Calculated properties

We ran HSE06 on the Sr2SbBr (11-20) surface (space group #166) (9.5 Å thick) and found that its electron affinity is 2.58 eV.